Computed values

With r²SCAN, we obtain for the (1 1 1) surface of Co2Ti2GeTe in I-42d, #122 (NM calculation) (remark: may be polar) a surface energy σ of 1.98 J/m2.
Calculations on the (102) surface of ThGe in I41md with r²SCAN yield a surface energy σ of 0.80 J/m2.
With r²SCAN, we obtain for the (0 0 1) surface of TiGa2Li2GeO8 in P2_12_12_1, #19 an E_vac − E_VBM of 6.31 eV.
With revTPSS, we obtain for interstitial N in Tm5PdGe2 in Cmcm (remark: 4f moments left out) a change in total cell magnetisation on addition of one nitrogen atom of 0.00 μ_B.
Calculations on CdLa3P3Te in R3m, #160 with r²SCAN yield a modulus of elasticity in shear of 26 GPa and a tensile modulus of 70 GPa.
Calculations on the (0 2 3) surface of Cr2MnO5 in Cmcm, #63 with r2SCAN+rVV10 yield a surface energy σ of 1.41 J/m2.
Calculations on Ti4Au4C3 in P4/mmm with r²SCAN yield a compression modulus of 180 GPa.
With r²SCAN, we obtain for Al2OsFeTa2 in C2/m, #12 a root mean square Fermi velocity of 3.65 10⁵ m/s, an unscreened plasma frequency along a of 4.35 eV, an ωp (E ∥ b) of 3.50 eV and a plasma frequency for light polarized along c of 3.72 eV.
Calculations on RbGaTe2 in I4/mcm with r2SCAN+rVV10 yield a modulus of elasticity in shear of 14 GPa and a tensile modulus of 35 GPa.
Calculations on In3Pd2Tm3 in P-62m, #189 with r²SCAN yield a modulus of elasticity in shear of 37 GPa and a tensile modulus of 98 GPa.
With r2SCAN+rVV10, we obtain for SrBa2K6Te6 in R-3, #148 a compression modulus of 21 GPa.
Calculations on In2WN4 in R-3 with r²SCAN yield a crystal density of 6.66 g/cm3, an energy above the convex hull of competing phases of 54 meV per atom and a crystal binding energy relative to isolated atoms of 4.76 eV per atom.
Calculations on a dilute Cu solute in TiZr4C2N3 in C2/m, #12 with r²SCAN yield an enthalpy of dissolution per Cu atom of 1.90 eV, a ΔH_sol(Cu) at saturation of 1.90 eV, a volume change per Cu solute atom of 2.9 Å³ and a ΔH_sol(saturation) − ΔH_sol(elemental reference) of 0.00 eV.
Calculations on TiOI2 in Cmc2_1, #36 with r²SCAN yield a ΔEf of -1.75 eV per atom.
Calculations on CaFe4As2O24S4 in P1, #1 with HSE06 yield a computed direct band gap of 3.53 eV and a computed band gap with SOC of 3.50 eV.
With HSE06, we obtain for ordered Sn0.5Ge0.5O2 in Cmmm, #65 a computed direct band gap of 2.97 eV and a computed band gap with SOC of 2.97 eV.
Calculations on Ga2Se5 in C2, #5 with r2SCAN+rVV10 yield a modulus of elasticity in shear of 14 GPa and a tensile modulus of 33 GPa.
With r²SCAN, we obtain for Au3CoSb8 in R-3, #148 a modulus of elasticity in shear of 43 GPa and a tensile modulus of 110 GPa.
With r²SCAN, we obtain for TiPt5Al in P4/mmm an average volume per atom of 15.5 Å³/atom.
Calculations on HgSrS2 in Pnma, #62 with HSE06 yield a computed direct band gap of 3.13 eV and a computed band gap with SOC of 3.12 eV.
Calculations on CdIn2Zr2S8 in C2221 with r2SCAN+rVV10 yield an average volume per atom of 23.5 Å³/atom.
Calculations on the (102) surface of LiTa3Os4 in I41/amd with r²SCAN yield a work function of 4.77 eV.
With r2SCAN+rVV10, we obtain for SnTa3CsSb2 in C2/m, #12 a weighted surface energy γ̄ (Wulff shape) of 0.42 J/m2, a surface area fraction of the dominant form on the equilibrium crystal shape of 75 %, a flatness of the equilibrium crystal habit of 5.91, an elongation ratio of the Wulff shape of 1.06, a particle sphericity from the Wulff construction of 0.57 and a nanoparticle formation energy (size 5 nm) of -0.178 eV per atom.
Calculations on Al7GaSc4Lu4O24 in I4_1/a, #88 with HSE06 (remark: without LO-TO splitting) yield a maximum zone-center phonon frequency (no LO-TO splitting) of 866 cm⁻¹.